compound & symmetry & system & functional & remark & result \\
\hline
ZnCa$_5$O$_6$ & C2/m & calcium interstitial (Ca$_{i}$) & r²SCAN with HSE06 band edges & further charges may be stable & unpaired electrons (charge +2) 0.00; unpaired electrons (charge +1) 1 \\
SrY2O4 & Cmcm & Sr vacancy & r²SCAN with HSE06 band edges & further charges may be stable & unpaired electrons (charge +1) 1; unpaired electrons (charge -1) 1; unpaired electrons (charge -2) 0.00 \\
BaSi2O5 & Pnma & Ba vacancy & r²SCAN with HSE06 band edges & - & unpaired electrons (charge -1) 1; unpaired electrons (charge -2) 0.00 \\
rhombohedral BaTiO3 & R3m & Ru on Ti's site & r²SCAN with HSE06 band edges & - & unpaired electrons (charge +4) 0.00; unpaired electrons (charge +3) 1; unpaired electrons (charge +2) 2; unpaired electrons (charge +1) 3; unpaired electrons (charge 0) 2; unpaired electrons (charge -1) 1 \\
NASICON-type RbSn$_2$P$_3$O$_{12}$ & - & carbon on the oxygen site (C$_{O}$), 18f (0.04, 0.22, 0.2) & r²SCAN with HSE06 band edges & further charges may be stable & unpaired electrons (charge +2) 0.00; unpaired electrons (charge -1) 1; unpaired electrons (charge -2) 0.00 \\
Rb2YScTe4 & P2/m & Zr on Y's site & r²SCAN+rVV10 with HSE06 band edges & - & unpaired electrons (charge +1) 0.00; unpaired electrons (charge 0) 1; unpaired electrons (charge -1) 2 \\
zinc-blende GeSi & - & hydrogen on the germanium site (H$_{Ge}$) & r²SCAN with HSE06 band edges & - & unpaired electrons (charge +1) 0.00; unpaired electrons (charge 0) 1; unpaired electrons (charge -1) 0.00; unpaired electrons (charge -3) 0.00 \\
AgCuAl2O4 & P-6m2 & Al on Cu's site & r²SCAN with HSE06 band edges & further charges may be stable & unpaired electrons (charge +2) 0.00; unpaired electrons (charge +1) 1; unpaired electrons (charge 0) 0.00 \\
In$_2$Ca$_3$As$_4$ & Pnnm & oxygen on the arsenic site (O$_{As}$), at (x, y, z) = (0.26, 0.57, 0), Wyckoff 4g & r²SCAN+rVV10 with HSE06 band edges & - & unpaired electrons (charge +1) 0.00; unpaired electrons (charge 0) 1; unpaired electrons (charge -1) 0.00 \\
Y$_4$C$_7$ & P2$_1$/c & yttrium vacancy (V$_{Y}$), 4e (0.05, 0.16, 0.16) & r²SCAN with HSE06 band edges & further charges may be stable & unpaired electrons (charge -2) 1 \\
AlAgSiSe$_4$ & I-4 & silver vacancy (V$_{Ag}$) & r²SCAN+rVV10 with HSE06 band edges & further charges may be stable & unpaired electrons (charge 0) 1; unpaired electrons (charge -1) 0.00 \\
Fe$_2$MoP$_{12}$ & Pbcn & molybdenum vacancy (V$_{Mo}$) & r²SCAN with HSE06 band edges & further charges may be stable & unpaired electrons (charge -1) 1 \\
Ba2Si5N8 & Pmn21 & interstitial Si & r²SCAN with HSE06 band edges & further charges may be stable & unpaired electrons (charge +4) 0.00; unpaired electrons (charge +2) 0.00; unpaired electrons (charge +1) 1; unpaired electrons (charge 0) 0.00 \\
Cu$_2$CaS$_2$ & P-3m1 & sulfur vacancy (V$_{S}$) & r²SCAN with HSE06 band edges & - & unpaired electrons (charge +2) 0.00; unpaired electrons (charge 0) 0.00; unpaired electrons (charge -1) 1; unpaired electrons (charge -2) 0.00 \\
Cd$_3$Ag$_2$P$_{10}$ & R3m & selenium on the phosphorus site (Se$_{P}$), site 9b, x/a = 0.18, y/b = 0.82, z/c = 0.24 & r²SCAN with HSE06 band edges & - & unpaired electrons (charge +1) 0.00; unpaired electrons (charge 0) 1; unpaired electrons (charge -1) 0.00 \\
HfBa$_2$O$_4$ & I4/mmm & barium vacancy (V$_{Ba}$) & r²SCAN with HSE06 band edges & - & unpaired electrons (charge -1) 1; unpaired electrons (charge -2) 0.00 \\
BaAs$_2$O$_6$ & C2/c & arsenic vacancy (V$_{As}$), 4e (0, 0.69, 0.25) & r²SCAN with HSE06 band edges & - & unpaired electrons (charge +1) 0.00; unpaired electrons (charge 0) 1; unpaired electrons (charge -1) 2; unpaired electrons (charge -2) 1; unpaired electrons (charge -3) 0.00; unpaired electrons (charge -4) 1 \\
BeLiN & P2$_1$/c & beryllium vacancy (V$_{Be}$) & r²SCAN with HSE06 band edges & - & unpaired electrons (charge +3) 1; unpaired electrons (charge +2) 0.00; unpaired electrons (charge 0) 2; unpaired electrons (charge -1) 1; unpaired electrons (charge -2) 0.00 \\
MoWS$_4$ & P-6m2 & sulfur-on-molybdenum antisite (S$_{Mo}$) & r²SCAN+rVV10 with HSE06 band edges & further charges may be stable & unpaired electrons (charge 0) 0.00; unpaired electrons (charge -1) 1 \\
Tb3CuSiSe7 & No. 173 & antisite Cu on the Si sublattice & r²SCAN with HSE06 band edges & further charges may be stable & unpaired electrons (charge 0) 3; unpaired electrons (charge -2) 1; unpaired electrons (charge -3) 0.00 \\
zinc-blende AlAs & F-43m & germanium on the arsenic site (Ge$_{As}$) & r²SCAN with HSE06 band edges & - & unpaired electrons (charge +1) 2; unpaired electrons (charge 0) 1; unpaired electrons (charge -1) 0.00 \\
zinc-blende GaAs & F-43m & Au on Ga's site & r²SCAN with HSE06 band edges & - & unpaired electrons (charge -1) 1; unpaired electrons (charge -2) 0.00 \\
TiNaCsO$_3$ & Cmcm & sodium-on-titanium antisite (Na$_{Ti}$) & r²SCAN with HSE06 band edges & further charges may be stable & unpaired electrons (charge 0) 1; unpaired electrons (charge -1) 0.00; unpaired electrons (charge -2) 1; unpaired electrons (charge -3) 0.00 \\
BaSm2PtO5 & No. 127 & antisite Pt on the Ba sublattice & r²SCAN with HSE06 band edges & - & unpaired electrons (charge +1) 1; unpaired electrons (charge -1) 1; unpaired electrons (charge -2) 0.00 \\